Calculated properties

| compound | system | functional | remark | result |
|---|---|---|---|---|
| amorphous In-Ga-O with In:Ga = 3:1 | O atom (bonded to 4 In; 3.96 Å from the defect) at interstitial H (charge +1; as a hydroxyl; nearest metals In at 2.6 Å, In at 2.6 Å, In at 2.6 Å, In at 2.8 Å and In at 3.2 Å) | HSE06 on r2SCAN geometries | such values missed their lab check; a learned potential made the glass; includes a lasting rearrangement of the glass; the sign means little, as η is near 1 | ¹⁷O quadrupole coupling C_Q (eQV_zz/h) 1.44 MHz |
| amorphous Ga-Zn-O with Ga:Zn = 5:1 | O atom (bonded to 3 Ga at 1.85 to 2.06 Å) (the higher in coupling of 2 such), no defects, quench #6 | HSE06 on r2SCAN geometries | such values missed their lab check; a learned potential made the glass | ¹⁷O quadrupole coupling C_Q (eQV_zz/h) 6.09 MHz |
| amorphous In-Ga-O with In:Ga = 2:1 | O atom (bonded to 2 In and 1 Ga; 2.93 Å from the defect) at an O vacancy holding one H (charge -1; as H on metal; the missing O was bonded to 2 In and 1 Ga; nearest metals Ga at 1.5 Å, In at 2.0 Å, In at 2.6 Å, In at 3.2 Å and Ga at 3.2 Å) | LAK on r2SCAN geometries | such values missed their lab check; a learned potential made the glass; it may ionize in a larger cell; metals trap two of the electrons, and in HSE06 such forms are almost never as stable as charge +1 | ¹⁷O quadrupole coupling C_Q (eQV_zz/h) 5.45 MHz |
| amorphous In-Zn-O with In:Zn = 1:3 | O atom (bonded to 2 In and 2 Zn; 2.79 Å from the defect) at interstitial H (charge -1; as a hydroxyl; nearest metals Zn at 2.4 Å, Zn at 2.7 Å, Zn at 2.7 Å, In at 2.8 Å and In at 2.9 Å) | LAK on r2SCAN geometries | such values missed their lab check; a learned potential made the glass; it may ionize in a larger cell; metals trap two of the electrons, and in HSE06 such forms are almost never as stable as charge +1; includes a lasting rearrangement of the glass; the sign means little, as η is near 1 | ¹⁷O quadrupole coupling C_Q (eQV_zz/h) 2.02 MHz |
| amorphous In-Zn-O with In:Zn = 5:1 | O atom (bonded to 3 In and 1 Zn; 3.28 Å from the defect) at interstitial H (charge +1; as a hydroxyl; nearest metals Zn at 2.3 Å, Zn at 2.3 Å, In at 2.5 Å, In at 2.6 Å and In at 2.7 Å) | LAK on r2SCAN geometries | such values missed their lab check; a learned potential made the glass | ¹⁷O quadrupole coupling C_Q (eQV_zz/h) -2.97 MHz |
| amorphous In-Ga-O with In:Ga = 1:5 | O atom (bonded to 1 In and 2 Ga; 2.61 Å from the defect) at an O vacancy (charge +2; the missing O was bonded to 3 Ga; nearest metals Ga at 2.2 Å, Ga at 2.3 Å, Ga at 2.3 Å, Ga at 3.4 Å and In at 3.4 Å) | r2SCAN | such values missed their lab check; a learned potential made the glass | ¹⁷O quadrupole coupling C_Q (eQV_zz/h) 4.65 MHz; EFG asymmetry parameter η 0.31 |
| amorphous In-Zn oxide (In:Zn = 1:5) | O atom (bonded to 4 Zn at 1.88 to 2.01 Å), defect-free, quenched sample 4 | r2SCAN | such values missed their lab check; a learned potential made the glass | ¹⁷O quadrupole coupling C_Q (eQV_zz/h) 1.19 MHz; EFG asymmetry parameter η 0.43 |
| a-In–Ga–Zn–O with cation ratio In:Ga:Zn = 2:3:1 | O atom (bonded to 1 In, 1 Ga and 2 Zn at 1.87 to 2.11 Å), no defects, quench #6 | HSE06 on r2SCAN geometries | such values missed their lab check; a learned potential made the glass | ¹⁷O quadrupole coupling C_Q (eQV_zz/h) -2.82 MHz |
| amorphous In-Zn-O with In:Zn = 1:1 | O atom (bonded to 2 In and 2 Zn; 3.10 Å from the defect) at an O vacancy (charge 0; the missing O was bonded to 1 In and 2 Zn; nearest metals Zn at 1.4 Å, Zn at 1.7 Å, In at 1.9 Å, Zn at 3.4 Å and Zn at 3.5 Å) | LAK on r2SCAN geometries | such values missed their lab check; a learned potential made the glass | ¹⁷O quadrupole coupling C_Q (eQV_zz/h) 1.75 MHz |
| a-In–Ga–Zn–O with cation ratio In:Ga:Zn = 3:2:1 | O atom (bonded to 2 In and 1 Ga at 1.86 to 2.20 Å), no defects, quench #5 | HSE06 on r2SCAN geometries | such values missed their lab check; a learned potential made the glass | ¹⁷O quadrupole coupling C_Q (eQV_zz/h) 4.60 MHz |
| amorphous In-Ga-O with In:Ga = 1:2 | O atom (bonded to 1 In and 2 Ga at 1.86 to 2.19 Å), no defects, quench #5 | r2SCAN | such values missed their lab check; a learned potential made the glass | ¹⁷O quadrupole coupling C_Q (eQV_zz/h) 6.15 MHz; EFG asymmetry parameter η 0.13 |
| amorphous Ga-Zn-O with Ga:Zn = 1:1 | O atom (bonded to 1 Ga and 2 Zn; 2.60 Å from the defect) at interstitial H (charge -1; as a hydroxyl; nearest metals Zn at 2.2 Å, Zn at 2.5 Å, Ga at 2.7 Å, Ga at 2.8 Å and Ga at 3.0 Å) | LAK on r2SCAN geometries | such values missed their lab check; a learned potential made the glass; metals trap two of the electrons | ¹⁷O quadrupole coupling C_Q (eQV_zz/h) 3.89 MHz |
| a-In–Ga–Zn–O with cation ratio In:Ga:Zn = 4:1:1 | O atom (bonded to 4 In; 3.96 Å from the defect) at interstitial H (charge -1; as a hydroxyl; nearest metals In at 2.6 Å, In at 2.7 Å, In at 2.7 Å, In at 2.7 Å and In at 2.7 Å) | HSE06 on r2SCAN geometries | such values missed their lab check; a learned potential made the glass; the structure isn't a minimum in HSE06; it may ionize in a larger cell; metals trap two of the electrons, and in HSE06 such forms are almost never as stable as charge +1; the sign means little, as η is near 1 | ¹⁷O quadrupole coupling C_Q (eQV_zz/h) 3.04 MHz |
| amorphous Ga-Zn-O with Ga:Zn = 1:2 | O atom (bonded to 1 Ga and 3 Zn; 3.99 Å from the defect) (the higher in coupling of 2 such) at an O vacancy (charge +2; the missing O was bonded to 2 Ga and 1 Zn; nearest metals Zn at 2.8 Å, Ga at 2.9 Å, Ga at 3.0 Å, Zn at 3.0 Å and Ga at 3.3 Å) | LAK on r2SCAN geometries | such values missed their lab check; a learned potential made the glass; includes a lasting rearrangement of the glass | ¹⁷O quadrupole coupling C_Q (eQV_zz/h) 2.99 MHz |
| amorphous Ga-Zn-O with Ga:Zn = 1:5 | O atom (bonded to 4 Zn; 3.36 Å from the defect) at an O vacancy holding two H (charge 0; as two H on metals; the missing O was bonded to 1 Ga and 3 Zn; nearest metals Ga at 1.8 Å, Zn at 2.0 Å, Zn at 2.7 Å, Zn at 2.8 Å and Zn at 3.1 Å) | HSE06 on r2SCAN geometries | such values missed their lab check; a learned potential made the glass; the sign means little, as η is near 1 | ¹⁷O quadrupole coupling C_Q (eQV_zz/h) -1.79 MHz |
| a-In–Ga–Zn–O with cation ratio In:Ga:Zn = 2:1:3 | O atom (bonded to 4 Zn at 1.98 to 2.10 Å), no defects, quench #4 | r2SCAN | such values missed their lab check; a learned potential made the glass | ¹⁷O quadrupole coupling C_Q (eQV_zz/h) -3.29 MHz; EFG asymmetry parameter η 0.49 |